With rev-vdW-DF2, we obtain for the band of the O-H stretch of hydrogen-bonded OH bonded to two Hf (the 3rd highest in wavenumber of 3 such; one mode per cell) at the reacting site after the step O-H* + TaCl5 → O-TaCl4* + HCl on HfO$_{2}$(-111) (monoclinic, hydroxylated, terminal OH 2.3/nm², bridging OH 2.3/nm²) (1.3 nm² supercell) (remark: not checked against measurements; the product may have lower forms) an infrared intensity (per cell, field normal to the surface) of 23 km/mol. With rev-vdW-DF2, we obtain for TiI4(ads) → TiI3(ads) + I(ads) on TiSi2(111) (C54 phase, Si termination, H precoverage 17.6 nm⁻²) (supercell area of 1.36 nm²) (remark: the layer has a lower arrangement that the search missed; the saddle has no imaginary mode on a rigid slab; the surface itself rearranges; the layer rearranges into a lower form than its reference; the search may have missed a lower arrangement of the layer; may include a further rebuilding of the surface) a Ti-I distance in the transition state (breaking bond) of 3.27 Å, a net Bader charge on the adsorbate in the transition state of -0.06 e and a zero-point correction to the forward barrier of -0.01 eV.